Simulation summary

Q: What does PBEsol+U give for the (100) surface of ScInCrF6 [C2] (11.6 Å film)?
A: The electron affinity is 2.7 eV.

Task: estimate the HSE06 result for the neutral Co self-interstitial (Co_i) in intermetallic Sc3RuCoGa4 [P3] (27-atom cell, from the pure elements) (remark: doubtful: it includes the strain energy of another functional's geometry).
Answer: E_form 2.3 eV

Q: What does r2SCAN+D3(BJ) give for a Nb-on-Ag substitution (Nb_Ag) in L12 Ag3In (1 in 24)?
A: The density of states N(E) averaged over approximately EF ± 0.4 eV is 0.304 states/eV per atom.

Task: estimate the PBEsol result for hafnium niobium silicide (HfNb2Si2) [P4/mbm].
Answer: lowest optical phonon frequency at Γ (imaginary shown as negative) 87.19 cm^-1

Task: estimate the HSE06 result for intermetallic YSc5Rh3Pd3 [Imm2].
Answer: E_f -1.1 eV per atom

Q: What does MS-B86bl give for intermetallic Mg2Hf2Zr [I4/mmm]?
A: The density of states N(E) averaged over approximately EF ± 0.4 eV is 0.752 states/eV per atom.

Task: estimate the r2SCAN+D3(BJ) result for a Ge-on-Te substitution (Ge_Te) in platinum telluride (PtTe) [R-3m] (1 in 14).
Answer: density of states N(E) averaged over approximately EF ± 0.4 eV 0.424 states/eV per atom

Q: What does PBEsol+DMFT give for TaNb3O8 [Immm]?
A: The largest paramagnetic-state d-shell local moment at long times is 0.194 μB, the maximum equal-time d-shell moment is 1.439 μB and the mass enhancement m*/m is 1.148.

Q: What does r2SCAN give for a Zn-on-Ga substitution (Zn_Ga) in yttrium gallium aluminum nitride (YGaAl2N4) [Pm] (1 in 4)?
A: The lattice parameter a is 5.321 Å, the b is 3.299 Å, the lattice constant c is 5.669 Å, the mean dopant–neighbour distance over the 4 closest atoms is 2.010 Å and the lattice volume change on a per-atom basis is 0.079 %.

Q: What does r2SCAN give for intermetallic Sc3HfPd4 (11-20) [R-3m] (4.6 Å film)?
A: The average distance from each atom to its closest neighbor is 2.651 Å, the z_max − z_min of the slab's atomic positions is 2.489 Å and the minimum interatomic distance is 2.624 Å.

Q: What does HSE06 give for MgAg2SiS4 [I-42m]?
A: The orientationally averaged effective hole mass (harmonic average) is 1.089 m₀.

Task: estimate the PBEsol result for intermetallic Zr2Sn (101) [I4/mcm] (10.9 Å film).
Answer: density of states N(E) averaged over approximately EF ± 0.2 eV 0.863 states/eV per atom

Task: estimate the mBEEF result for BaPdSbO6 (11-20) [P312] (5.3 Å film).
Answer: density of states N(E) averaged over approximately EF ± 0.2 eV 0.634 states/eV per atom

Task: estimate the HSE06 result for B2NP (11-20) [R3m] (5.8 Å film).
Answer: electron affinity 4.0 eV

Task: estimate the MACE-MPA-0 (machine-learned potential) result for intermetallic NiCu5Al6 [Cmmm] (remark: without LO-TO splitting).
Answer: highest Γ-point phonon frequency 318 cm^-1

Task: estimate the HSE06 result for intermetallic Gd2AgZn (110) [P4/mmm] (5.1 Å film).
Answer: calculated electronic band gap 0.0 eV

Q: What does r2SCAN+SOC give for intermetallic Ti3Ir (010) [Immm] (8.8 Å film) (remark: doubtful: it includes the strain energy of another functional's geometry)?
A: The surface energy γ is 2.2 J/m^2.

Task: estimate the PBEsol result for the (110) surface of Fe3RhCo2 [P4/mmm] (8.1 Å film).
Answer: magnetic moment 2.2 μ_B/atom

Task: estimate the HSE06 result for a Si-on-Ge substitution (Si_Ge) in rubidium cadmium germanide (Rb2CdGe) [Cmcm] (1 in 8).
Answer: calculated widest DOS gap near the Fermi level EF 0.552 eV and calculated energy gap between occupied and unoccupied states 0.552 eV

Q: What does HSE06 give for the (101) surface of Pd2CuAl3 [P4/mmm] (8.6 Å film)?
A: The calculated electronic band gap is 0.0 eV.

Q: What does vdW-DF give for intermetallic Ca2Pd2Bi (010) [C2/c] (5.6 Å film) (remark: doubtful)?
A: The density of states N(E) averaged over approximately EF ± 0.2 eV is 0.384 states/eV per atom.

Task: estimate the BEEF-vdW result for zirconium tungsten boride (ZrW6B7) [P-1] (close pair).
Answer: density of states N(E) averaged over approximately EF ± 0.4 eV 0.367 states/eV per atom

Task: estimate the HSE06 result for barium zinc oxide (BaZnO2) [P3_121].
Answer: E_f -2.1 eV per atom

Q: What does PET-MAD-S 1.6 (machine-learned potential) give for Pb6S2Se3Te [C2/m]?
A: The shear modulus (VRH average) is 18.46 GPa, the VRH Young's modulus is 46.84 GPa and the Poisson's ratio from the Hill-averaged bulk and shear moduli is 0.269.